DFT results

We ran r²SCAN on a Zn atom (bonded to 4 O; 3.83 Å from the defect) at an O vacancy (charge 0; the missing O was bonded to 1 In, 1 Ga and 2 Zn; nearest metals Zn at 1.5 Å, Ga at 2.0 Å, Zn at 2.3 Å, In at 2.9 Å and Ga at 3.3 Å) in a-InGaZnO₄ (remark: such values missed their lab check; a learned potential made the glass) and found that its ⁶⁷Zn quadrupolar coupling constant C_Q is 20.0 MHz and its quadrupole asymmetry parameter η is 0.24.
We ran LAK on r²SCAN geometries on a Zn atom (bonded to 4 O at 1.85 to 2.38 Å) in amorphous In-Ga-Zn oxide (In:Ga:Zn = 1:1:2) (defect-free, quenched sample 5) (remark: such values missed their lab check; a learned potential made the glass) and found that its ⁶⁷Zn quadrupolar coupling constant C_Q is -40.4 MHz.
When a Zn atom (bonded to 3 O; 3.81 Å from the defect) at an O vacancy holding one H (charge -1; as H on metal; the missing O was bonded to 1 In and 2 Zn; nearest metals Zn at 1.8 Å, Zn at 2.0 Å, In at 2.2 Å, In at 3.2 Å and Zn at 3.3 Å) in amorphous In-Zn oxide (In:Zn = 1:2) is calculated with r²SCAN (remark: such values missed their lab check; a learned potential made the glass; it may ionize in a larger cell; metals trap two of the electrons, and in HSE06 such forms are almost never as stable as charge +1), the ⁶⁷Zn quadrupolar coupling constant C_Q is 50.3 MHz and the quadrupole asymmetry parameter η is 0.45.
We ran HSE06 on r²SCAN geometries on a Zn atom (bonded to 4 O; 3.52 Å from the defect) at an O vacancy holding one H (charge -1; as H on metal; the missing O was bonded to 1 In and 3 Zn; nearest metals Zn at 1.5 Å, Zn at 1.8 Å, In at 2.0 Å, Zn at 2.5 Å and Zn at 3.1 Å) in amorphous indium-zinc oxide (1:3 In:Zn) (remark: such values missed their lab check; a learned potential made the glass; it may ionize in a larger cell; metals trap two of the electrons, and in HSE06 such forms are almost never as stable as charge +1) and found that its ⁶⁷Zn quadrupolar coupling constant C_Q is 46.2 MHz.
We ran r²SCAN with semicore states on a Zn atom (bonded to 4 O at 1.96 to 2.07 Å) in amorphous multicomponent oxide with In, Ga and Zn cations in a mole ratio of 1:1:4 (pristine structure from quench run 3) (remark: such values missed their lab check; a learned potential made the glass) and found that its ⁶⁷Zn quadrupolar coupling constant C_Q is 13.9 MHz.
When a Zn atom (bonded to 4 O; 2.38 Å from the defect) at interstitial H (charge -1; as a hydroxyl; nearest metals Zn at 2.4 Å, Ga at 2.4 Å, Zn at 2.6 Å, Ga at 2.9 Å and Zn at 3.2 Å) in amorphous In-Ga-Zn oxide (In:Ga:Zn = 1:3:6) is calculated with HSE06 on r²SCAN geometries (remark: such values missed their lab check; a learned potential made the glass; it may ionize in a larger cell; metals trap two of the electrons, and in HSE06 such forms are almost never as stable as charge +1), the ⁶⁷Zn quadrupolar coupling constant C_Q is -11.2 MHz.
When a Zn atom (bonded to 4 O; 2.60 Å from the defect) at interstitial H (charge -1; as a hydroxyl; nearest metals Zn at 2.4 Å, Ga at 2.5 Å, Zn at 2.6 Å, In at 2.8 Å and In at 3.0 Å) in amorphous multicomponent oxide with In, Ga and Zn cations in a mole ratio of 5:1:6 is calculated with LAK on r²SCAN geometries (remark: such values missed their lab check; a learned potential made the glass; it may ionize in a larger cell; metals trap two of the electrons, and in HSE06 such forms are almost never as stable as charge +1), the ⁶⁷Zn quadrupolar coupling constant C_Q is -15.2 MHz.
We ran HSE06 on r²SCAN geometries on a Zn atom (bonded to 5 O; to 4 O without the defect; 2.62 Å from the defect) at interstitial H (charge -1; as a hydroxyl; nearest metals Ga at 2.3 Å, Ga at 2.4 Å, Zn at 2.6 Å, Zn at 2.6 Å and Zn at 2.6 Å) in amorphous multicomponent oxide with In, Ga and Zn cations in a mole ratio of 2:1:1 (remark: such values missed their lab check; a learned potential made the glass; it may ionize in a larger cell; metals trap two of the electrons, and in HSE06 such forms are almost never as stable as charge +1) and found that its ⁶⁷Zn quadrupolar coupling constant C_Q is 16.1 MHz.
We ran HSE06 on r²SCAN geometries on a Zn atom (bonded to 4 O; 3.82 Å from the defect) at an O vacancy holding one H (charge +1; as H on metal; the missing O was bonded to 2 In, 1 Ga and 1 Zn; nearest metals In at 2.0 Å, In at 2.2 Å, Ga at 2.3 Å, Zn at 2.9 Å and Ga at 3.3 Å) in amorphous multicomponent oxide with In, Ga and Zn cations in a mole ratio of 3:1:2 (remark: such values missed their lab check; a learned potential made the glass) and found that its ⁶⁷Zn quadrupolar coupling constant C_Q is -26.2 MHz.
When a Zn atom (bonded to 4 O at 1.97 to 2.06 Å) in amorphous multicomponent oxide with In, Ga and Zn cations in a mole ratio of 10:1:1 (pristine structure from quench run 2) is calculated with r²SCAN (remark: such values missed their lab check; a learned potential made the glass), the ⁶⁷Zn quadrupolar coupling constant C_Q is -5.7 MHz and the quadrupole asymmetry parameter η is 0.54.
When a Zn atom (bonded to 4 O; 2.82 Å from the defect) at interstitial H (charge -1; as H on metal; nearest metals In at 1.8 Å, Ga at 2.7 Å, Ga at 2.7 Å, Zn at 2.8 Å and Zn at 2.9 Å) in amorphous multicomponent oxide with In, Ga and Zn cations in a mole ratio of 1:3:2 is calculated with LAK on r²SCAN geometries (remark: such values missed their lab check; a learned potential made the glass; usually not the lowest form at this charge), the ⁶⁷Zn quadrupolar coupling constant C_Q is 21.5 MHz.
We ran LAK on r²SCAN geometries on a Zn atom (bonded to 4 O; 3.90 Å from the defect) at an O vacancy holding one H (charge +1; as H on metal; the missing O was bonded to 3 In and 1 Zn; nearest metals In at 2.0 Å, In at 2.2 Å, Zn at 2.2 Å, In at 2.7 Å and In at 3.5 Å) in amorphous multicomponent oxide with In, Ga and Zn cations in a mole ratio of 5:1:3 (remark: such values missed their lab check; a learned potential made the glass) and found that its ⁶⁷Zn quadrupolar coupling constant C_Q is 22.0 MHz.
We ran LAK on r²SCAN geometries on a Zn atom (bonded to 4 O; 3.19 Å from the defect) at an O vacancy holding one H (charge -1; as H on metal; the missing O was bonded to 2 In and 2 Zn; nearest metals Zn at 1.8 Å, Zn at 1.9 Å, In at 2.1 Å, In at 2.5 Å and Zn at 3.6 Å) in amorphous multicomponent oxide with In, Ga and Zn cations in a mole ratio of 4:2:3 (remark: such values missed their lab check; a learned potential made the glass; it may ionize in a larger cell; metals trap two of the electrons, and in HSE06 such forms are almost never as stable as charge +1; the sign means little, as η is near 1) and found that its ⁶⁷Zn quadrupolar coupling constant C_Q is 18.8 MHz.
When a Zn atom (bonded to 4 O; 3.50 Å from the defect) (the lower in coupling of 2 such) at interstitial H (charge -1; as H on metal; nearest metals In at 1.8 Å, In at 2.5 Å, In at 2.9 Å, In at 3.2 Å and Zn at 3.3 Å) in amorphous multicomponent oxide with In, Ga and Zn cations in a mole ratio of 2:1:3 is calculated with HSE06 on r²SCAN geometries (remark: such values missed their lab check; a learned potential made the glass; usually not the lowest form at this charge; the sign means little, as η is near 1), the ⁶⁷Zn quadrupolar coupling constant C_Q is 19.4 MHz.
We ran r²SCAN with semicore states on a Zn atom (bonded to 4 O at 1.94 to 2.02 Å) (the 2nd highest in coupling of 3 such) in amorphous Ga-Zn oxide (Ga:Zn = 1:2) (defect-free, quenched sample 2) (remark: such values missed their lab check; a learned potential made the glass) and found that its ⁶⁷Zn quadrupolar coupling constant C_Q is -6.0 MHz.
We ran LAK on r²SCAN geometries on a Zn atom (bonded to 4 O; 3.88 Å from the defect) at an O vacancy (charge +2; the missing O was bonded to 1 Ga and 3 Zn; nearest metals Zn at 2.3 Å, Zn at 2.4 Å, Ga at 2.7 Å, Zn at 2.7 Å and Zn at 3.2 Å) in amorphous gallium-zinc oxide (1:5 Ga:Zn) (remark: such values missed their lab check; a learned potential made the glass) and found that its ⁶⁷Zn quadrupolar coupling constant C_Q is -21.8 MHz.